With MACE-MPA-0 (machine-learned potential), we obtain for Fe3Co4 (I4/mmm) a stiffness matrix element C44 of 139.4 GPa, a Poisson's ratio (Voigt–Reuss–Hill average) of 0.296, a polycrystalline longitudinal sound velocity of 6.384 km s⁻¹, a speed of sound (shear waves, polycrystal) of 3.437 km s⁻¹ and a Debye temperature from elastic wave velocities of 504.8 K. Calculations on KLiHgF₆ (P312, #149) with PET-MAD-S 1.6 (machine-learned potential) yield a stiffness matrix element C44 of 13.24 GPa, a Poisson's ratio (Voigt–Reuss–Hill average) of 0.331, a polycrystalline longitudinal sound velocity of 3.290 km s⁻¹, a speed of sound (shear waves, polycrystal) of 1.655 km s⁻¹ and a Debye temperature from elastic wave velocities of 218.8 K. Calculations on Cs₂AlHF₄ (P4/mmm, #123) with r2SCAN yield a stiffness matrix element C44 of 19.46 GPa, an excess enthalpy over a mechanical mixture of P4/mmm Cs₂AlF₅ and P4/mmm Cs₂AlH₅ of 26.78 meV per atom, a Poisson's ratio (Voigt–Reuss–Hill average) of 0.251, a polycrystalline longitudinal sound velocity of 3.598 km s⁻¹, a speed of sound (shear waves, polycrystal) of 2.074 km s⁻¹ and a Debye temperature from elastic wave velocities of 249.9 K. With MACE-MPA-0 (machine-learned potential), we obtain for MnPd₂Ga (I4/mmm, #139) a stiffness matrix element C44 of 76.80 GPa, a Poisson's ratio (Voigt–Reuss–Hill average) of 0.361, a polycrystalline longitudinal sound velocity of 4.636 km s⁻¹, a speed of sound (shear waves, polycrystal) of 2.163 km s⁻¹ and a Debye temperature from elastic wave velocities of 294.4 K. With MACE-MPA-0 (machine-learned potential), we obtain for Hf₅In₃ (P4/mmm, #123) a stiffness matrix element C44 of 77.39 GPa, a Poisson's ratio (Voigt–Reuss–Hill average) of 0.290, a polycrystalline longitudinal sound velocity of 3.691 km s⁻¹, a speed of sound (shear waves, polycrystal) of 2.009 km s⁻¹ and a Debye temperature from elastic wave velocities of 237.4 K. With MACE-MPA-0+D3(BJ) (machine-learned potential), we obtain for RbCdIrCl₆ (P312, #149) a stiffness matrix element C44 of 8.00 GPa, a Poisson's ratio (Voigt–Reuss–Hill average) of 0.303, a polycrystalline longitudinal sound velocity of 2.627 km s⁻¹, a speed of sound (shear waves, polycrystal) of 1.396 km s⁻¹ and a Debye temperature from elastic wave velocities of 150.2 K. Calculations on MgYAg₂ (P4/mmm, #123) with MACE-MPA-0 (machine-learned potential) yield a stiffness matrix element C44 of 28.61 GPa, a Poisson's ratio (Voigt–Reuss–Hill average) of 0.306, a polycrystalline longitudinal sound velocity of 3.620 km s⁻¹, a speed of sound (shear waves, polycrystal) of 1.915 km s⁻¹ and a Debye temperature from elastic wave velocities of 229.5 K. With r2SCAN, we obtain for Cr₂AuSe₄ (Fd3̄m, #227) a stiffness matrix element C44 of 23.56 GPa, a maximum local spin moment of 3.019 μ_B and a Poisson's ratio (Voigt–Reuss–Hill average) of 0.388. With PET-MAD-S 1.6 (machine-learned potential), we obtain for Ba₂Rh (P3̄m1, #164) a stiffness matrix element C44 of 6.24 GPa, a Poisson's ratio (Voigt–Reuss–Hill average) of 0.249, a polycrystalline longitudinal sound velocity of 2.050 km s⁻¹, a speed of sound (shear waves, polycrystal) of 1.185 km s⁻¹ and a Debye temperature from elastic wave velocities of 114.0 K. Calculations on LaCoBN (P4/nmm) with MACE-MPA-0 (machine-learned potential) yield a stiffness matrix element C44 of 52.65 GPa, a Poisson's ratio (Voigt–Reuss–Hill average) of 0.308, a polycrystalline longitudinal sound velocity of 5.599 km s⁻¹, a speed of sound (shear waves, polycrystal) of 2.948 km s⁻¹ and a Debye temperature from elastic wave velocities of 420.5 K. Calculations on Ti₄Ga₅Sn (P4/m, #83) with MACE-MPA-0 (machine-learned potential) yield a stiffness matrix element C44 of 72.25 GPa, a Poisson's ratio (Voigt–Reuss–Hill average) of 0.260, a polycrystalline longitudinal sound velocity of 5.146 km s⁻¹, a speed of sound (shear waves, polycrystal) of 2.930 km s⁻¹ and a Debye temperature from elastic wave velocities of 380.8 K.